DFT results

BaPtSn3 in I4mm; r2SCAN; TCR at 300 K: 0.35 % per K; resistivity ρ at T = 77 K: 4.4 μΩ cm; lowest 8 nm nanowire resistivity among the three axes at 300 K: 42 μΩ cm; current-weighted carrier mean free path ℓ (300 K): 11 nm; Drude scattering time τ at 300 K: 12 fs; electronic heat conductivity λ<sub>e</sub> at 300 K by the Wiedemann–Franz–Lorenz law: 34 W/m-K
tetragonal NTa<sub>2</sub>Zr in No. 129; r2SCAN; TCR at 300 K: 0.37 % per K; resistivity ρ at T = 77 K: 5.3 μΩ cm; lowest 8 nm nanowire resistivity among the three axes at 300 K: 42 μΩ cm; current-weighted carrier mean free path ℓ (300 K): 3.7 nm; Drude scattering time τ at 300 K: 6.9 fs; electronic heat conductivity λ<sub>e</sub> at 300 K by the Wiedemann–Franz–Lorenz law: 22 W/m-K
rhombohedral Hf<sub>2</sub>NiV<sub>3</sub> in No. 166; r2SCAN; TCR at 300 K: 0.37 % per K; resistivity ρ at T = 77 K: 9.3 μΩ cm; lowest 8 nm nanowire resistivity among the three axes at 300 K: 67 μΩ cm; current-weighted carrier mean free path ℓ (300 K): 2.3 nm; Drude scattering time τ at 300 K: 7.2 fs; electronic heat conductivity λ<sub>e</sub> at 300 K by the Wiedemann–Franz–Lorenz law: 12 W/m-K
orthorhombic P<sub>2</sub>Ti in No. 62; r2SCAN; TCR at 300 K: 0.42 % per K; resistivity ρ at T = 77 K: 3.7 μΩ cm; lowest 8 nm nanowire resistivity among the three axes at 300 K: 66 μΩ cm; current-weighted carrier mean free path ℓ (300 K): 9.5 nm; Drude scattering time τ at 300 K: 21 fs; electronic heat conductivity λ<sub>e</sub> at 300 K by the Wiedemann–Franz–Lorenz law: 15 W/m-K
tetragonal MoSc in No. 129; r2SCAN; TCR at 300 K: 0.37 % per K; resistivity ρ at T = 77 K: 2.4 μΩ cm; lowest 8 nm nanowire resistivity among the three axes at 300 K: 28 μΩ cm; current-weighted carrier mean free path ℓ (300 K): 7.7 nm; Drude scattering time τ at 300 K: 17 fs; electronic heat conductivity λ<sub>e</sub> at 300 K by the Wiedemann–Franz–Lorenz law: 39 W/m-K
monoclinic Cu<sub>2</sub>Sn<sub>2</sub>Sr in No. 12; PBEsol with spin–orbit coupling; TCR at 300 K: 0.35 % per K; resistivity ρ at T = 77 K: 3.5 μΩ cm; lowest 8 nm nanowire resistivity among the three axes at 300 K: 28 μΩ cm; current-weighted carrier mean free path ℓ (300 K): 9.3 nm; Drude scattering time τ at 300 K: 12 fs; electronic heat conductivity λ<sub>e</sub> at 300 K by the Wiedemann–Franz–Lorenz law: 42 W/m-K
tetragonal Ga<sub>2</sub>Ti in No. 141; r2SCAN; TCR at 300 K: 0.38 % per K; resistivity ρ at T = 77 K: 2.5 μΩ cm; lowest 8 nm nanowire resistivity among the three axes at 300 K: 37 μΩ cm; current-weighted carrier mean free path ℓ (300 K): 10 nm; Drude scattering time τ at 300 K: 19 fs; electronic heat conductivity λ<sub>e</sub> at 300 K by the Wiedemann–Franz–Lorenz law: 35 W/m-K
cubic Mg<sub>2</sub>Th in No. 227; r2SCAN; TCR at 300 K: 0.34 % per K; resistivity ρ at T = 77 K: 13 μΩ cm; lowest 8 nm nanowire resistivity among the three axes at 300 K: 76 μΩ cm; current-weighted carrier mean free path ℓ (300 K): 3.0 nm; Drude scattering time τ at 300 K: 6.3 fs; electronic heat conductivity λ<sub>e</sub> at 300 K by the Wiedemann–Franz–Lorenz law: 13 W/m-K
orthorhombic MoPt in No. 51; r2SCAN; TCR at 300 K: 0.37 % per K; resistivity ρ at T = 77 K: 2.3 μΩ cm; lowest 8 nm nanowire resistivity among the three axes at 300 K: 18 μΩ cm; current-weighted carrier mean free path ℓ (300 K): 6.6 nm; Drude scattering time τ at 300 K: 10 fs; electronic heat conductivity λ<sub>e</sub> at 300 K by the Wiedemann–Franz–Lorenz law: 41 W/m-K
HoZn3 in Pnma; r2SCAN; TCR at 300 K: 0.35 % per K; resistivity ρ at T = 77 K: 6.9 μΩ cm; lowest 8 nm nanowire resistivity among the three axes at 300 K: 42 μΩ cm; current-weighted carrier mean free path ℓ (300 K): 5.3 nm; Drude scattering time τ at 300 K: 9.5 fs; electronic heat conductivity λ<sub>e</sub> at 300 K by the Wiedemann–Franz–Lorenz law: 21 W/m-K
Mg8Rh4B in Fd-3m; r2SCAN; TCR at 300 K: 0.37 % per K; resistivity ρ at T = 77 K: 5.3 μΩ cm; lowest 8 nm nanowire resistivity among the three axes at 300 K: 54 μΩ cm; current-weighted carrier mean free path ℓ (300 K): 6.6 nm; Drude scattering time τ at 300 K: 11 fs; electronic heat conductivity λ<sub>e</sub> at 300 K by the Wiedemann–Franz–Lorenz law: 23 W/m-K
orthorhombic Cu<sub>2</sub>Sr<sub>2</sub>Zn in No. 71; r2SCAN; TCR at 300 K: 0.34 % per K; resistivity ρ at T = 77 K: 5.9 μΩ cm; lowest 8 nm nanowire resistivity among the three axes at 300 K: 24 μΩ cm; current-weighted carrier mean free path ℓ (300 K): 6.9 nm; Drude scattering time τ at 300 K: 11 fs; electronic heat conductivity λ<sub>e</sub> at 300 K by the Wiedemann–Franz–Lorenz law: 27 W/m-K